Compound & Symmetry & System & Method & Remark & Spin polarisation of the electronic states near the Fermi level [%] \\
\hline
CoPt2Cu & #47 & (110) slab, 8.6 Å film & r2SCAN & doubtful & -37.59 \\
Cu2Sb-type manganese aluminum germanide & #129 & (100) slab, 3.8 Å film & PBEsol & doubtful & -43.51 \\
CoFe & #187 & (11-20) slab, 3.7 Å film & PBE & not the ground state; doubtful & -62.11 \\
MnCoSn2 & #225 & (110) slab, 8.9 Å film & PBEsol & not the ground state; doubtful & -30.83 \\